First-principles data

The reaction Ru(tmm)(CO)3 → Ru(tmm)(CO)2* + CO (Ru(tmm)(CO)3 = tricarbonyl(trimethylenemethane)ruthenium) at a full inhibitor layer of aniline (bound by aniline → aniline*; 3.3 per nm²) on amorphous HfO2 with 6.7 F per nm² (1.19 nm² cell) was studied in ωB97M-V//r2SCAN+rVV10 (remark: not checked against measurements; one patch of a glass that a learned potential made; the slab has a lower form), where its reaction energy with the products still adsorbed, referenced to the separated reactants equals 0.96 eV and its reaction energy between isolated reactants and isolated products equals 1.14 eV. Within optB88-vdW//r2SCAN+rVV10, the reaction Ru(tmm)(CO)3 → Ru(tmm)(CO)3* (between the inhibitors; Ru(tmm)(CO)3 = tricarbonyl(trimethylenemethane)ruthenium) at a full inhibitor layer of butyl(dimethylamino)dimethylsilane (bound by SiMe2(nBu)(NMe2) → SiC8H20N* + ½ H2; 1.9 per nm²) on pristine Ru(0001) (1.57 nm² cell) (remark: not checked against measurements; the inhibitors move aside, over an unknown barrier) is found to have a reaction energy with the products still adsorbed, referenced to the separated reactants of -1.78 eV. Within optB88-vdW//r2SCAN+rVV10, the reaction [C4H3S]* + Ru(tmm)(CO)3 → [C4H3S]Ru(tmm)(CO)2* + CO (Ru(tmm)(CO)3 = tricarbonyl(trimethylenemethane)ruthenium) at a full inhibitor layer of thiophene (bound by thiophene → C4H3S* + ½ H2; 4.7 per nm²), less one molecule per cell, on pristine Cu(111) (1.48 nm² cell) (remark: not checked against measurements) is found to have a reaction energy with the products still adsorbed, referenced to the separated reactants of 0.57 eV. The reaction O-H* + Zr(NMe2)4 → O-Zr(NMe2)3* + HNMe2 (with further changes of bonds; Zr(NMe2)4 = tetrakis(dimethylamido)zirconium) on TiN(111) covered by a complete O layer continuing the N sublattice, with H on one third of the O atoms (0.93 nm² cell) was studied in RPBE//r2SCAN+rVV10 (remark: not checked against measurements; other bonds change too), where its reaction energy between isolated reactants and isolated products equals -1.33 eV. Within rev-vdW-DF2//r2SCAN+rVV10, the reaction Mo(CO)6 → MoC6O6(NH2)* (in which the surface's Si-N bond parts, with what it took from the surface in brackets) on (101)-oriented α-cristobalite SiO$_2$ capped with 4.9 NH$_2$ per nm² of surface (1.63 nm² cell) (remark: not checked against measurements; the slab has a lower form; the surface is metastable, as it has a lower form) is found to have a reaction energy with the products still adsorbed, referenced to the separated reactants of -0.31 eV. The reaction [C4H9O3P]* + MoCl5 → Cl* + [C4H9O3P]MoCl4* at a full inhibitor layer of butylphosphonic acid (bound by BuPO3H2 → PC4H10O3* + H*; 2.8 per nm²), less one molecule per cell, on wz-CoO(0001) with 5.7 bridging OH nm⁻², as a model of the native oxide on cobalt (1.40 nm² cell) was studied in optB88-vdW//r2SCAN+rVV10 (remark: not checked against measurements; an electron may have moved between the precursor and the surface; in the adsorbed product the ligand only bridges to the surface; the reference layer relaxed to a lower form; this method nearly closes the oxide's gap), where its reaction energy with the products still adsorbed, referenced to the separated reactants equals -2.10 eV. The reaction C6H11* + H2O → C6H12O + H* at a full inhibitor layer of 3-hexyne (bound by hexyne + H* → C6H11*; 2.7 per nm²) on amorphous MoO$_3$ with 4.1 OH/nm² (model of the native oxide on Mo) (1.46 nm² cell) was studied in HSE06-D3(BJ)//r2SCAN+rVV10 (remark: r2SCAN+rVV10 missed its lab check on layers' densities and losses; one patch of a glass that a learned potential made), where its reaction energy between isolated reactants and isolated products equals 0.57 eV. The reaction C4H9S* → C4H9* + S* at a full inhibitor layer of butanethiol (bound by BuSH → C4H9S* + H*; 3.6 per nm²) on bare CoSi2(111), ending in a Si-Co-Si trilayer (1.10 nm² cell) was studied in rev-vdW-DF2//r2SCAN+rVV10 (remark: r2SCAN+rVV10 missed its lab check on layers' densities and losses; the products may lie far above their lowest places), where its reaction energy to the adsorbed products equals -0.73 eV. The reaction [C6H6N]* + Si(OH)(OtBu)3 → OH* + [C6H6N]Si(OtBu)3* (Si(OH)(OtBu)3 = tris(tert-butoxy)(hydroxy)silane) at a full inhibitor layer of aniline (bound by aniline → C6H6N* + ½ H2; 2.7 per nm²), less one molecule per cell, on bare W(110) (1.48 nm² cell) was studied in r2SCAN+rVV10 (remark: not checked against measurements), where its reaction energy with the products still adsorbed, referenced to the separated reactants equals -0.71 eV. Within r2SCAN+rVV10, the reaction [C9H21NO3Si]H* + HfCl4 → [C9H21NO3Si]HfCl3* + HCl at a full inhibitor layer of (3-aminopropyl)triethoxysilane (bound by APTES → SiC9H22NO3* + H*; 1.7 per nm²) on amorphous Si$_3$N$_4$ with 4.3×10¹⁴ cm⁻² NH$_2$ and 4.3×10¹⁴ cm⁻² NH (1.16 nm² cell) (remark: not checked against measurements; its edge-sharing tetrahedra may be unusually reactive; one patch of a glass that a learned potential made; the reference layer relaxed to a lower form; the slab has a lower form) is found to have a reaction energy between isolated reactants and isolated products of 0.12 eV. The reaction N-H* + HfCp(NMe2)3 → N-Hf(C5H5)(NMe2)2* + HNMe2 (HfCp(NMe2)3 = (cyclopentadienyl)tris(dimethylamido)hafnium) on AlN(0001) with 75% of the surface Al atoms bearing NH$_2$ and 25% bearing NH$_3$ (1.00 nm² cell) was studied in r2SCAN+rVV10 (remark: not checked against measurements; the polar slab has an unscreened field), where its reaction energy between isolated reactants and isolated products equals -0.01 eV. Within rev-vdW-DF2//r2SCAN+rVV10, the reaction O-H* + Hf(MeCp)2Me(OMe) → O-Hf(MeCp)2(OMe)* + CH4 (Hf(MeCp)2Me(OMe) = methoxo(methyl)bis(methylcyclopentadienyl)hafnium) on Si(100)(2×1) saturated with one OH/H pair per dimer (all OH on one side of the row) (1.18 nm² cell) (remark: not checked against measurements) is found to have a reaction energy with the products still adsorbed, referenced to the separated reactants of -2.66 eV, a reaction energy between isolated reactants and isolated products of -2.50 eV and a desorption energy of the gaseous by-product of 0.16 eV. Within r2SCAN+rVV10, the reaction O-H* + MoF6 → O-MoF5* + HF (with that O pulled off the surface in the product's settled form) on hydroxylated w-ZnO(0001) with 5.6 bridging OH nm⁻² (1.08 nm² cell) (remark: not checked against measurements; the polar slab has an unscreened field) is found to have a reaction energy with the products still adsorbed, referenced to the separated reactants of -2.62 eV, a reaction energy between isolated reactants and isolated products of -2.01 eV, an E(separated products) − E(separated reactants), with the surface annealed of -2.25 eV and a desorption energy of the gaseous by-product of 0.61 eV. The reaction O-[C3H9Si]* + MoCl5 → O-MoCl4* + [C3H9Si]Cl at a full inhibitor layer of (dimethylamino)trimethylsilane (bound by SiMe3(NMe2) + H* → SiC3H9* + C2H7N; 3.3 per nm²), less one molecule per cell, on Si0.5Ge0.5(100), with OH on each dimer's Si and H on its Ge, on alternate sides of the row (1.22 nm² cell) was studied in r2SCAN+rVV10 (remark: not checked against measurements; one random arrangement of the alloy), where its reaction energy with the products still adsorbed, referenced to the separated reactants equals 0.25 eV and its reaction energy between isolated reactants and isolated products equals -0.43 eV. The reaction O-[C3H9Si]* + InCp → O-In* + [C3H9Si]C5H5 (InCp = (cyclopentadienyl)indium) at a full inhibitor layer of (dimethylamino)trimethylsilane (bound by SiMe3(NMe2) + H* → SiC3H9* + C2H7N; 2.7 per nm²) on amorphous Al$_2$O$_3$ with 7.2 OH/nm² (1.11 nm² cell) was studied in optB88-vdW//r2SCAN+rVV10 (remark: not checked against measurements; one patch of a glass that a learned potential made; the slab has a lower form), where its reaction energy with the products still adsorbed, referenced to the separated reactants equals 0.86 eV and its reaction energy between isolated reactants and isolated products equals 1.78 eV. Within rev-vdW-DF2//r2SCAN+rVV10, the reaction MoF6 → MoF4* + F* + F* at a full inhibitor layer of butanethiol (bound by BuSH → C4H9S* + ½ H2; 5.9 per nm²) on pristine Mo(110) (1.54 nm² cell) (remark: not checked against measurements; the inhibitors move aside, over an unknown barrier) is found to have a reaction energy with the products still adsorbed, referenced to the separated reactants of -1.05 eV.